{"compound": "monoclinic HfO2", "space_group": "P21/c", "system": "Br on O's site, charge -1, on the O site with 3 Hf at 2.04 to 2.14 Å", "method": "r2SCAN meta-GGA", "remark": "such values missed their lab check", "initial-state O 1s core-level shift (CLS, binding-energy scale) from the perfect lattice for one atom in the shell 3.0 Å from the defect center, ranked 3rd of the shell's 3 site classes by decreasing value [eV]": -0.20, "O 1s BE(defective) − BE(pristine), initial state only, single atom, 2nd highest value of 3 kinds of site at 3.0 Å from the defect centre [eV]": -0.13, "initial-state O 1s core-level binding-energy shift relative to the perfect crystal (single atom 3.0 Å from the defect center, highest value among 3 inequivalent sites at that distance) [eV]": 0.08, "initial-state ΔBE(O 1s) vs. defect-free crystal (single atom at r = 3.2 Å from defect center) [eV]": -0.10, "initial-state ΔBE(O 1s) vs. defect-free crystal (single atom at r = 4.4 Å from defect center) [eV]": 0.32}